trigonal Cr₂CH₂ (space group P-3m1, trigonal) by r²SCAN+rVV10 -> mass per unit volume 5.31 g cm⁻³, ΔE vs. competing phases 89 meV atom⁻¹, atomization energy per atom 4.02 eV atom⁻¹, DOS at EF 0.46 per eV per atom
rhombohedral Cr₃C₂N (space group R-3m, rhombohedral) by DFT (PBE) -> mass per unit volume 6.52 g cm⁻³, ΔE vs. competing phases 89 meV atom⁻¹, atomization energy per atom 5.72 eV atom⁻¹, DOS at EF 0.30 per eV per atom
triclinic Mg₃Fe₉Cr₄O₂₄ (space group P1, triclinic) by r2SCAN meta-GGA -> mass per unit volume 4.92 g cm⁻³, ΔE vs. competing phases 62 meV atom⁻¹, atomization energy per atom 5.23 eV atom⁻¹, DOS at EF 0.23 per eV per atom
orthorhombic LaAuAs₂ (space group Amm2, orthorhombic) by r2SCAN meta-GGA -> mass per unit volume 8.83 g cm⁻³, ΔE vs. competing phases 8 meV atom⁻¹, atomization energy per atom 4.20 eV atom⁻¹, DOS at EF 0.15 per eV per atom
A15 Nb₃Pb (space group Pm-3n, cubic) by DFT (PBE) -> mass per unit volume 10.41 g cm⁻³, ΔE vs. competing phases 115 meV atom⁻¹, atomization energy per atom 5.86 eV atom⁻¹, DOS at EF 1.80 per eV per atom
monoclinic Li₃Ni₄SbO₈ (space group C2/m, monoclinic) by r²SCAN+U -> mass per unit volume 5.60 g cm⁻³, ΔE vs. competing phases 38 meV atom⁻¹
hexagonal Lu₂O₂S (lutetium oxysulfide) (space group P6₃/mmc, hexagonal) by r2SCAN meta-GGA -> mass per unit volume 8.93 g cm⁻³, ΔE vs. competing phases -92 meV atom⁻¹, atomization energy per atom 6.91 eV atom⁻¹ [experiment: Lu2O2S (hexagonal, P-3m1): density 9.02 g/cm³]
tetragonal TlReO₄ (thallium perrhenate) (space group I4₁/amd, tetragonal) by r2SCAN meta-GGA -> mass per unit volume 6.01 g cm⁻³, atomization energy per atom 5.08 eV atom⁻¹ [experiment: TlReO4 (phase not stated): density 6.89 g/cm³]
monoclinic Ca₂MnOsO₆ (space group P2₁/c, monoclinic) by r2SCAN meta-GGA -> mass per unit volume 6.26 g cm⁻³, atomization energy per atom 5.59 eV atom⁻¹, DOS at EF 0.13 per eV per atom
tetragonal K₂NiF₅ (space group P4/mmm, tetragonal) by r²SCAN+U -> mass per unit volume 3.00 g cm⁻³
CH3I (space group Pnma) by r²SCAN+rVV10 -> mass per unit volume 3.09 g cm⁻³, ΔE vs. competing phases 88 meV atom⁻¹, atomization energy per atom 3.34 eV atom⁻¹
tetragonal Mn₄PdAu (space group P4/mmm, tetragonal) by r2SCAN meta-GGA -> mass per unit volume 9.51 g cm⁻³, ΔE vs. competing phases 16 meV atom⁻¹, atomization energy per atom 3.74 eV atom⁻¹, DOS at EF 0.58 per eV per atom
Co2FeGa (space group Fm-3m) by DFT (PBE) -> mass per unit volume 8.64 g cm⁻³, ΔE vs. competing phases -62 meV atom⁻¹, atomization energy per atom 4.62 eV atom⁻¹, DOS at EF 0.26 per eV per atom
trigonal NaLaTe₂ (space group P-3m1, trigonal) by r2SCAN meta-GGA -> mass per unit volume 4.88 g cm⁻³, atomization energy per atom 4.02 eV atom⁻¹
tetragonal Au₃In (space group I4/mmm, tetragonal) by r2SCAN meta-GGA -> mass per unit volume 15.95 g cm⁻³, ΔE vs. competing phases 8 meV atom⁻¹, atomization energy per atom 3.30 eV atom⁻¹, DOS at EF 0.29 per eV per atom
orthorhombic germanium monosulfide (space group Pnma, orthorhombic) by r²SCAN+rVV10 -> mass per unit volume 4.15 g cm⁻³, ΔE vs. competing phases 28 meV atom⁻¹, atomization energy per atom 3.84 eV atom⁻¹ [experiment: density 4.24 g/cm³ (orthorhombic), cohesive energy 715 kJ/mol (heats of formation)]